Simulation summary

compound & case & method & remark & log10(θ) at adsorption-desorption equilibrium for the intact molecule, 250 °C, reactions ignored \\
\hline
clean W(110) & AlCl3 adsorbed on a full inhibitor layer of aniline (bound by aniline → C6H6N* + ½ H2; 2.7 per nm²), lateral cell area 1.48 nm², under 10 Pa of gas & transition-state theory on rev-vdW-DF2//r2SCAN+rVV10 & not checked against measurements; with estimated vibrations & 0.0 \\
bare Ru(0001) & dimethylbis(methylcyclopentadienyl)hafnium adsorbed, 1.57 nm² cell, gas at 10 Pa & transition-state theory on rev-vdW-DF2//r2SCAN+rVV10 & this method missed its lab check on desorption; the adsorbed molecule has a nearly broken bond & 0.0 \\
α-cristobalite SiO2(101) with 4.9 Cl per nm² & RuO4 adsorbed, 1.63 nm² cell, gas at 10 Pa & transition-state theory on ωB97M-V//r2SCAN+rVV10 & not checked against measurements & -8.2 \\
amorphous HfO2 surface bearing 6.7 OH groups per nm² & tetrakis(dimethylamido)hafnium adsorbed on a full inhibitor layer of butyl(dimethylamino)dimethylsilane (bound by SiMe2(nBu)(NMe2) + H* → SiC6H15* + C2H7N; 2.5 per nm²), lateral cell area 1.19 nm², under 10 Pa of gas & transition-state theory on rev-vdW-DF2//r2SCAN+rVV10 & not checked against measurements; one patch of a glass that a learned potential made; with estimated vibrations & -9.4 \\
clean TiN(100) & GaCl3 adsorbed on a full inhibitor layer of aniline (bound by aniline → C6H6N* + ½ H2; 4.5 per nm²), lateral cell area 1.78 nm², under 10 Pa of gas & transition-state theory on rev-vdW-DF2//r2SCAN+rVV10 & not checked against measurements; its electronic state is in doubt; with estimated vibrations & -6.3 \\
amorphous MoO3 with 4.1 OH per nm² (a model of molybdenum's native oxide) & H2O adsorbed on a full inhibitor layer of ethanol (bound by EtOH + OH* → C2H5O* + H2O; 3.4 per nm²), 1.46 nm² cell, gas at 10 Pa & transition-state theory on optB88-vdW//r2SCAN+rVV10 & r2SCAN+rVV10 missed its lab check on layers' densities and losses; one patch of a glass that a learned potential made & -8.6 \\
wurtzite CoO(0001) with 5.7 bridging OH per nm² (a model of native cobalt oxide) & tetrakis(dimethylamido)hafnium adsorbed on a full inhibitor layer of butylphosphonic acid (bound by BuPO3H2 → PC4H10O3* + H*; 2.8 per nm²), lateral cell area 1.40 nm², under 10 Pa of gas & transition-state theory on r2SCAN+rVV10 & not checked against measurements; with estimated vibrations & -6.7 \\
bare Pt(111) & HfCl4 adsorbed on a full inhibitor layer of butanal (bound by butanal → C4H7O* + ½ H2; 5.4 per nm²), 1.67 nm² cell, gas at 10 Pa & transition-state theory on optB88-vdW//r2SCAN+rVV10 & not checked against measurements; the adsorbed precursor has a lower state, perhaps behind a barrier; the reference layer relaxed to a lower form; with estimated vibrations & -8.6 \\
clean Cu(111) & (benzene)(1,3-cyclohexadiene)ruthenium adsorbed on a full inhibitor layer of butanethiol (bound by BuSH → C4H9S* + ½ H2; 6.1 per nm²), less one molecule per cell,, lateral cell area 1.48 nm², under 10 Pa of gas & transition-state theory on optB88-vdW//r2SCAN+rVV10 & not checked against measurements; with estimated vibrations & -7.4 \\
bare Mo(110) & tricarbonyl(trimethylenemethane)ruthenium adsorbed on a full inhibitor layer of acetic acid (bound by AcOH → C2H3O* + O* + ½ H2; 3.9 per nm²), less one molecule per cell,, 1.54 nm² cell, gas at 10 Pa & transition-state theory on rev-vdW-DF2//r2SCAN+rVV10 & not checked against measurements; it binds more strongly between the inhibitors; rates may be too high at low temperature; with estimated vibrations & -10.1 \\
amorphous Al2O3 surface bearing 7.2 OH groups per nm² & bis(acetylacetonato)dioxomolybdenum adsorbed on a full inhibitor layer of bis(dimethylamino)dimethylsilane (bound by SiMe2(NMe2)2 + H* → SiC4H12N* + C2H7N; 1.8 per nm²), lateral cell area 1.11 nm², under 10 Pa of gas & transition-state theory on ωB97M-V//r2SCAN+rVV10 & not checked against measurements; crowded by its periodic images; one patch of a glass that a learned potential made; the slab has a lower form; with estimated vibrations & -7.3 \\
Si0.5Ge0.5(100)-(2×1):H (1 H per dimer atom) & MoCl5 adsorbed, lateral cell area 1.22 nm², under 10 Pa of gas & transition-state theory on optB88-vdW//r2SCAN+rVV10 & not checked against measurements; one random arrangement of the alloy & -3.9 \\
β-Si3N4(0001) (surface coverage per nm²: 6.0 Cl, 6.0 NH) & bis(cyclopentadienyl)ruthenium adsorbed, lateral cell area 1.50 nm², under 10 Pa of gas & transition-state theory on r2SCAN+rVV10 & not checked against measurements & -8.8 \\
clean Ta(110) & MoF6 adsorbed, lateral cell area 1.23 nm², under 10 Pa of gas & transition-state theory on r2SCAN+rVV10 & the adsorbed molecule has a nearly broken bond & 0.0 \\
bare C54-TiSi2(001) & H2O adsorbed on a full inhibitor layer of ethanol (bound by EtOH → C2H5O* + H*; 5.1 per nm²), 1.57 nm² cell, gas at 10 Pa & transition-state theory on rev-vdW-DF2//r2SCAN+rVV10 & r2SCAN+rVV10 missed its lab check on layers' densities and losses; the reference surface relaxed to a lower form; the slab has a lower form & -8.2 \\
Si(100)-(2×1), with one NH2 and one H on each dimer, and every NH2 on the same side of the row & tricarbonyl(2,3-dimethylbutadiene)ruthenium adsorbed, 1.18 nm² cell, gas at 10 Pa & transition-state theory on rev-vdW-DF2//r2SCAN+rVV10 & not checked against measurements & -9.4 \\